First-principles data

At the PBEsol on HSE06 geometries level, C on O's site next to Ge on Zr's site in monoclinic ZrO2 (P21/c) (charge +1, spin 1/2, on the O site with 4 Zr at a mean 2.21 Å, about C1 symmetry, nucleus: Zr with 7 O at 2.01 to 2.43 Å, 3.39 Å from the atom with the most spin) (remark: this charge is never the stable one; the isotropic part is numerically unsure by about 3 MHz; the isotropic part lacks core polarization) shows an a_iso(⁹¹Zr) of -6.41 MHz.